First-principles data

Q: What does MACE-MPA-0 (machine-learned potential) give for LaAgN (lanthanum silver nitride) (space group P4/nmm) (remark: doubtful: it relaxed to a cell whose proportions differ from the given one's by over 8%)?
A: The formation energy per atom is -0.65 eV/atom.